{"compound": "a-InGaZnO4 cooled at a rate of 270 × 10¹² K/s", "system": "Zn atom (bonded to 4 O at 1.90 to 2.04 Å), defect-free, quenched sample 6", "method": "r2SCAN with semicore states", "remark": "such values missed their lab check; a learned potential made the glass", "quadrupole coupling C_Q of ⁶⁷Zn [MHz]": 18.0}
{"compound": "amorphous In-Ga-Zn-O (In:Ga:Zn = 1:1:4)", "system": "Zn atom (neighbours O at 1.97, 1.98 and 2.02 Å; H at 1.63 Å; nearest metal Zn at 2.63 Å; 1.63 Å from the defect) at an O vacancy holding two H (charge 0; as two H on metals; the missing O was bonded to 1 In and 3 Zn; nearest metals Zn at 1.9 Å, Zn at 2.1 Å, Zn at 2.3 Å, In at 2.6 Å and Zn at 3.1 Å)", "method": "r2SCAN", "remark": "such values missed their lab check; a learned potential made the glass", "quadrupole coupling C_Q of ⁶⁷Zn [MHz]": 20.2, "field-gradient asymmetry η": 0.11}